[PBE+U] Na2NiV2F14 in C2/m: E_form = -2.67 eV/atom
[PBE] CaCuGeSe₃ in P-6, #174: E_form = -0.52 eV/atom
[rev-vdW-DF2] PbSnAsF in Amm2: E_form = -0.67 eV/atom
[PBEsol] GeSb₂Se₄ in I-4m2, #119 (remark: doubtful: it includes the strain energy of another functional's geometry): E_form = -0.17 eV/atom
[PBE+U] Rb2EuZn7 in Cmcm: E_form = -0.01 eV/atom
[rSCAN] Ag5CuSn2 in Pmm2 (remark: doubtful: it includes the strain energy of another functional's geometry): E_form = 0.06 eV/atom
[r2SCAN] F₄MgNi in Cmmm, #65 (remark: doubtful: it includes the strain energy of another functional's geometry): E_form = -3.07 eV/atom
[r2SCAN] Ge₃HfO₈ in Amm2, #38 (remark: doubtful: it includes the strain energy of another functional's geometry): E_form = -2.13 eV/atom
[MS2] MnPtAs in F-43m, spins ferromagnetic: E_form = -0.31 eV/atom
[LDA] C₃Pb₅Si₂ in Cm, #8 (remark: doubtful: it includes the strain energy of another functional's geometry): E_form = 0.84 eV/atom
[PW91] SrCaSn2O6 in P4/mmm (remark: doubtful: it includes the strain energy of another functional's geometry): E_form = -2.10 eV/atom
[PBE] GaSi in I-4m2, #119: E_form = 0.27 eV/atom